Calculated properties

We ran HSE06+D3(BJ)//r²SCAN+rVV10 on W_6 cluster on the clean GaN(101̄0) surface (most stable structure located, not reacted with the substrate) (remark: the same calculation in r2SCAN+rVV10 missed its lab check; the intact adatom is only metastable; a larger cell may hold a lower, longer shape; the flat form isn't level) and found that its per-atom dissociation energy of the supported cluster into isolated adatoms is 1.70 eV.

When Mg_4/NH-TiN(111) (full NH layer on the next N sites) (most stable structure located, not reacted with the substrate) is calculated with r²SCAN+rVV10 (remark: this method missed its lab check; an idealized termination), the per-atom dissociation energy of the supported cluster into isolated adatoms is -0.02 eV, the single-atom removal energy, referenced to an isolated adatom on the surface is -0.24 eV, the E/atom above the bulk metal is 0.17 eV, the cohesive energy per atom of the adsorbed cluster, including its bonding to the surface, vs. free atoms (positive = bound) is 1.65 eV and the binding energy relative to separate adsorbed clusters of 2 and 2 atoms (positive if bound) is -0.23 eV.